Simulation summary

formula & space group & case & method & result \\
\hline
gamma-TiAl & P4/mmm & +2.25% uniaxial strain along [110] & DFT-r2SCAN & volume 16.2 Å³ per atom \\
Mg4IrNiIn2 & P-6m2 & on the lattice of Mg4IrPtIn2 & DFT-r2SCAN & density of states within about 0.2 eV of the Fermi level 0.543 states/eV per atom; shear modulus (Hill average) 27.96 GPa; Young's modulus (Hill average) 74.31 GPa; elastic constant C11 129.9 GPa; elastic constant C12 79.64 GPa; elastic constant C13 32.39 GPa \\
Ti3Si4C7 & R3m, No. 160 & at 3 GPa & DFT-r2SCAN & lattice constant a 3.149 Å; lattice constant c 55.40 Å; density 3.559 g/cm³; mean distance to the nearest neighbour 1.918 Å; shortest distance from Si to its first shell of neighbours 1.874 Å; longest distance from Si to its first shell of neighbours 1.917 Å \\
Ni2GeSi & P21/m & - & DFT-PBEsol & volume 12.5 Å³ per atom \\